Compound; Symmetry; System; Method; Result
ordered CdS0.25Te0.75; Pmm2; chlorine replacing sulfur, 1 in 4; PET-OMAD-S (machine-learned potential); substitution energy -0.04 eV
Nb2FeTe3S3; Cm; -; r2SCAN+rVV10; "density of states within about 0.4 eV of the Fermi level 0.314 states/eV per atom; spin polarisation near the Fermi level -4.60 %; largest spin moment on one atom 2.674 μB"
(110)-oriented FeRuTaSc surface; F-43m; 4.4 Å film; LDA; work function 4.24 eV
MgZrPtAg; F-43m; Ta substituting for Zr, 1 in 8; HSE06; density of states within about 0.4 eV of the Fermi level 0.510 states/eV per atom